First-principles data

Within rev-vdW-DF2//r²SCAN+rVV10, the reaction O-H* + TiCl4 → O-TiCl3* + HCl (first ligand exchange) on AlN(101̄0) passivated with one OH group per top-layer Al and one H atom per top-layer N (cell area 0.93 nm²) (remark: r2SCAN+rVV10 missed its lab check on barriers; a higher saddle may lie on the way; other bonds change too) is found to have a transition-state energy above the adsorbed reactants of 0.83 eV, a transition state energy ETS referenced to the non-interacting reactants of -0.61 eV and a reverse barrier from an intermediate of 0.51 eV.
The reaction Si-O + CH3OH → Si-OCH3 + H-O of one molecule with one Si-O bond in Si₄₂C₁₀O₆₄ model of amorphous silicon oxycarbide containing 9 at.% carbon and no hydrogen (single reaction site picked for a low TS: breaking bond 1.67 Å, first shell of attacked Si 4 O, first shell of leaving O 2 Si, angle at leaving atom 133°) was studied in r²SCAN on r²SCAN+rVV10 geometries (remark: barely checked against measurements; the glass is a bond-switching model; other bonds change too; probably about 0.2 eV too low, to judge by coupled cluster on molecules; includes the molecule's move from another atom, where it may react more easily), where its Ea (from the molecule's lowest state next to the bond) equals 0.54 eV.
The ligand transfer F* + TiCl4 → Cl* + TiFCl3, which hands Cl to a top In atom (originally bonded to 6 F; already with 2 Cl in place of as many F) on InF3(01-12) (1.17 nm² cell) was studied in rev-vdW-DF2//r²SCAN+rVV10 (remark: r2SCAN+rVV10 missed its lab check on barriers; a lower path may exist; no saddle was found; the ligand ends on another atom), where its ΔE‡ relative to the adsorbed state equals 1.25 eV.
The reaction Si2H6(g) + Cl* → SiH3* + SiH3Cl(g) (exchange with a surface group; the two bonds swap partners) at a surface Sn atom next to Ge on Ge(001)-(2×1):Cl (2.56 nm² supercell) was studied in r²SCAN+rVV10 (remark: not checked against measurements), where its transition-state energy relative to the adsorbed state equals 1.94 eV, its relative energy of the transition state (zero = separated reactants) equals 1.61 eV, its barrier for the back reaction of the adsorbed products equals 2.37 eV and its Ea,overall incl. desorption (largest energy increase from any state to a later one) equals 1.94 eV.
The reaction (O)2BCl* + H2O → (O)2B(OH)* + HCl (co-reactant's ligand exchange; following O-H* + BCl3 → O-BCl2* + HCl and then O-H* + O-BCl2* → (O)2BCl* + HCl; the grafted B is bonded to two O of the surface) on amorphous SiO2 with 4.1 OH per nm² (1.45 nm² cell) was studied in RPBE//r²SCAN+rVV10 (remark: r2SCAN+rVV10 missed its lab check on barriers; one patch of a glass that a learned potential made), where its transition-state energy above the adsorbed reactants equals 0.50 eV, its transition state energy ETS referenced to the non-interacting reactants equals 0.87 eV, its transition-state energy relative to the adsorbed products equals 1.11 eV and its overall ΔE‡ including the desorption step (greatest rise from any state to any that follows it) equals 0.87 eV.
The etch step (*Si)(*SiH)2SiI + HI(g) → (*Si)(*SiH)SiI2 + *SiH2 (HI breaking the Si-Si chain bond) on Si(110), with one H on each top Si atom (1.25 nm² cell) was studied in rev-vdW-DF2//r²SCAN+rVV10 (remark: r2SCAN+rVV10 missed its lab check on barriers; no saddle was found), where its intrinsic activation barrier (referenced to the adsorbed reactants) equals 1.80 eV.
Within r²SCAN+rVV10, the etch step (*N)2Si(OH)2 + H2O(g) → (*N)Si(OH)3 + *NH (H2O breaking the Si-N back bond, with a neighbouring group of the surface as the proton's relay; once the site has reacted with 1 H2O) on a-Si₃N₄ with 4.3 NH₂/nm² and 4.3 NH/nm² (Si site with initial bond lengths Si-O 1.65, 1.66 Å and Si-N 1.74, 1.74 Å, breaking the 1.74 Å bond, 1.16 nm² cell) (remark: this method missed its lab check on barriers; its edge-sharing tetrahedra may be unusually reactive; one patch of a glass that a learned potential made; one site of one small amorphous model; the surface is metastable, as it has a lower form) is found to have an intrinsic activation barrier (referenced to the adsorbed reactants) of 1.41 eV, a transition state energy ETS referenced to the free reactants of 0.63 eV, an energy barrier for the reverse reaction of 1.68 eV and an overall energy barrier (largest rise from any state to a later one) of 1.41 eV.
The reaction O-AlCl2* + H2O → O-AlCl(OH)* + HCl (co-reactant's ligand exchange; following O-H* + AlCl3 → O-AlCl2* + HCl; the grafted Al is bonded to one O and one OH of the surface) on OH-covered a-HfO₂ with 6.7 OH sites per nm² (cell area 1.19 nm²) was studied in r²SCAN+rVV10 (remark: this method missed its lab check on barriers; a lower path may exist; one patch of a glass that a learned potential made; the barrier may be largely the molecule's release from another site), where its transition-state energy above the adsorbed reactants equals 1.19 eV, its transition state energy ETS referenced to the non-interacting reactants equals 0.18 eV, its transition-state energy relative to the adsorbed products equals 0.22 eV and its overall ΔE‡ including the desorption step (greatest rise from any state to any that follows it) equals 1.41 eV.
Within r²SCAN+rVV10, the reaction O-Ti(OMe)3* + H2O → O-Ti(OH)(OMe)2* + MeOH (co-reactant's ligand exchange; following O-H* + Ti(OMe)4 → O-Ti(OMe)3* + MeOH; the grafted Ti is bonded to one O and one OH of the surface) on hydroxylated anatase TiO₂(001) (4.7 terminal OH nm⁻²) (1.28 nm² supercell) (remark: this method missed its lab check on barriers; a higher saddle may lie on the way; the barrier may be largely the molecule's release from another site; the saddle covers only a later part of the step) is found to have a transition-state energy relative to the adsorbed state of 0.84 eV, a relative energy of the transition state (zero = separated reactants) of 0.02 eV and an Ea,overall incl. desorption (largest energy increase from any state to a later one) of 1.44 eV.
Within rev-vdW-DF2//r²SCAN+rVV10, the ligand transfer Cl* + Sn(acac)2 → acac* + SnCl(acac), which hands acac to a top La atom (originally bonded to 8 Cl) on LaCl₃(101̄0) (1.96 nm² supercell) (remark: r2SCAN+rVV10 missed its lab check on barriers) is found to have an activation barrier from an intermediate of 0.26 eV, an apparent activation barrier relative to the separated reactants of -1.02 eV and an ETS − E_products(ads) of 0.48 eV.
The etch step Br2(g) → Br (on a further Ge) + Br (on the site's own Ge), with the surface's Ge-Ge and Ge-Ge (the named bond) parted, and Ge-H formed (the first reaction of Br2 near the Ge-Ge back bond of (*Ge)3GeH) on H-terminated Ge(111) (one H per surface Ge atom) (cell area 1.25 nm²) was studied in HSE06-D3(BJ)//r²SCAN+rVV10 (remark: r2SCAN+rVV10 missed its lab check on barriers; a lower path may exist; another bond may react more easily), where its intrinsic activation barrier (referenced to the adsorbed reactants) equals 0.87 eV, its transition state energy ETS referenced to the free reactants equals 0.44 eV, its energy barrier for the reverse reaction equals 0.94 eV and its overall energy barrier (largest rise from any state to a later one) equals 0.87 eV.
Within RPBE//r²SCAN+rVV10, the reaction O-H* + AsCl3 → O-AsCl2* + HCl (first ligand exchange) on hydroxylated α-Al2O3(0001), with 15.3 bridging OH per nm² (1.37 nm² cell) (remark: r2SCAN+rVV10 missed its lab check on barriers) is found to have a transition-state energy above the adsorbed reactants of 0.79 eV, a transition state energy ETS referenced to the non-interacting reactants of 0.86 eV, a transition-state energy relative to the adsorbed products of 0.41 eV and an overall ΔE‡ including the desorption step (greatest rise from any state to any that follows it) of 0.86 eV.
The reaction Ga(CH3)3(g) + H* → Ga(CH3)2* + CH4(g) (exchange with a surface group; the molecule's C atom bonds to the surface group's H atom, and the rest of the molecule stays on the surface) at a surface N adatom on H-covered GaN(0001) with a 2×2 N-adatom reconstruction (1.05 nm² supercell) was studied in ωB97M-V//r²SCAN+rVV10 (remark: not checked against measurements; a lower path may exist), where its transition-state energy relative to the adsorbed state equals 1.36 eV and its Ea,overall incl. desorption (largest energy increase from any state to a later one) equals 1.36 eV.
Within HSE06-D3(BJ)//r²SCAN+rVV10, the ligand transfer F* + AlCl3 → Cl* + AlFCl2, which hands Cl to a top Li atom (originally bonded to 5 F) on LiF(100) (1.18 nm² supercell) (remark: r2SCAN+rVV10 missed its lab check on barriers; a higher saddle may lie on the way; a lower path may exist) is found to have a ΔE‡ relative to the adsorbed state of 0.88 eV, an apparent activation barrier relative to the separated reactants of -1.24 eV, an ETS − E_products(ads) of 0.82 eV and an Ea,overall (largest rise from any state to a later one, incl. desorption) of 2.07 eV.
The reaction H(g) + CH3* → CH4(g) (abstraction by a radical) at a surface C atom on otherwise H-terminated diamond (111) surface (neighbouring C atom carrying H, lateral cell area 0.88 nm²) was studied in RPBE//r²SCAN+rVV10 (remark: r2SCAN+rVV10 missed its lab check on barriers), where its transition-state energy relative to the adsorbed state equals 0.97 eV, its relative energy of the transition state (zero = separated reactants) equals 0.99 eV and its barrier for the back reaction of the adsorbed products equals 2.69 eV.
Within r²SCAN+rVV10, the reaction SiHCl3 → SiHCl2* + Cl* (dissociative adsorption) on clean TiN(100) (1.16 nm² supercell) (remark: this method missed its lab check on barriers) is found to have a transition-state energy relative to the adsorbed state of 0.39 eV, a relative energy of the transition state (zero = separated reactants) of -1.58 eV and an activation energy for the back reaction of 0.25 eV.
Within r²SCAN+rVV10, the reaction SiH4 → SiH3* + H* (dissociative adsorption) on Cu(110) clean surface (1.08 nm² supercell) (remark: this method missed its lab check on barriers; a barrierless path may exist) is found to have a transition-state energy relative to the adsorbed state of 0.02 eV, a relative energy of the transition state (zero = separated reactants) of -0.98 eV and an activation energy for the back reaction of 0.19 eV.
The etch step *AsH + HCl(g) → Cl (on 1 In) + *AsH-H (HCl splitting its H-Cl bond; once the site has reacted with 1 HCl) on clean In₀.₅Ga₀.₅As(110) surface (cell area 1.46 nm²) was studied in r²SCAN+rVV10 (remark: not checked against measurements; a barrierless path may exist; the alloy is an ordered stand-in), where its intrinsic activation barrier (referenced to the adsorbed reactants) equals 0.89 eV, its transition state energy ETS referenced to the free reactants equals 0.09 eV and its energy barrier for the reverse reaction equals 0.54 eV.
The reaction PH3(g) → PH2* + H* (dissociative adsorption; PH2 goes to the Ga atom and H to the Sb atom) at two bonded surface atoms (bare Ga and bare Sb) on clean (110)-oriented GaAs surface (1.35 nm² supercell) was studied in rev-vdW-DF2//r²SCAN+rVV10 (remark: r2SCAN+rVV10 missed its lab check on barriers), where its transition-state energy relative to the adsorbed state equals 1.35 eV, its relative energy of the transition state (zero = separated reactants) equals 0.71 eV and its activation energy for the back reaction equals 0.54 eV.
The ligand transfer F* + Si(CH3)4 → CH3* + SiF(CH3)3, which hands CH3 to the added Ga atom (originally bonded to 6 F) on GaF3(01-12) with one added GaF3 unit (2.01 nm² cell) was studied in RPBE//r²SCAN+rVV10 (remark: r2SCAN+rVV10 missed its lab check on barriers; a higher saddle may lie on the way; a surface atom is also pulled from its site; the barrier may be largely the molecule's release from another site; the saddle covers only part of the step; the saddle may be that of another motion), where its ΔE‡ relative to the adsorbed state equals 0.92 eV, its apparent activation barrier relative to the separated reactants equals 1.07 eV and its ETS − E_products(ads) equals 2.46 eV.
The reaction AsH2C(CH3)3(g) → AsHC(CH3)3* + H* (dissociative adsorption; AsHC(CH3)3 goes to the Al atom and H to the Sb atom) at two bonded surface atoms (bare Al and bare Sb) on clean (110)-oriented AlSb surface (1.61 nm² supercell) was studied in HSE06-D3(BJ)//r²SCAN+rVV10 (remark: r2SCAN+rVV10 missed its lab check on barriers), where its transition-state energy relative to the adsorbed state equals 1.34 eV, its relative energy of the transition state (zero = separated reactants) equals -0.08 eV and its activation energy for the back reaction equals 0.75 eV.
Within HSE06-D3(BJ)//r²SCAN+rVV10, the reaction H2O(g) → OH* + H* (dissociative adsorption; OH goes to the Ga atom and H to the P atom) at the two atoms of one dimer (bare Ga and bare P) on clean mixed-dimer GaP(001)-2×4 (cell area 2.36 nm²) (remark: r2SCAN+rVV10 missed its lab check on barriers) is found to have a transition-state energy above the adsorbed reactants of 0.78 eV, a transition state energy ETS referenced to the non-interacting reactants of 0.24 eV and a backward energy barrier of 0.98 eV.
The reaction OH* + MeOH → OMe* + H2O (surface group's replacement) on hydroxylated bixbyite Y₂O₃(111) facet with bridging OH groups at a density of 3.1 per square nanometre (cell area 1.94 nm²) was studied in rev-vdW-DF2//r²SCAN+rVV10 (remark: not checked against measurements; the product isn't quite the equation's), where its transition-state energy above the adsorbed reactants equals 0.38 eV, its transition state energy ETS referenced to the non-interacting reactants equals -0.69 eV, its transition-state energy relative to the adsorbed products equals 0.32 eV and its overall ΔE‡ including the desorption step (greatest rise from any state to any that follows it) equals 1.05 eV.
The ligand transfer F* + NbCl5 → Cl* + NbFCl4, which hands Cl to a top Al atom (originally bonded to 4 F and 2 O) on non-crystalline AlOF (1.39 nm² supercell) was studied in r²SCAN+rVV10 (remark: this method missed its lab check on barriers; a higher saddle may lie on the way; a lower path may exist; one site of one small amorphous model; the barrier may be largely the molecule's release from another site; the starting site has a lower form), where its ΔE‡ relative to the adsorbed state equals 1.35 eV, its apparent activation barrier relative to the separated reactants equals -0.28 eV, its ETS − E_products(ads) equals 0.04 eV and its Ea,overall (largest rise from any state to a later one, incl. desorption) equals 1.71 eV.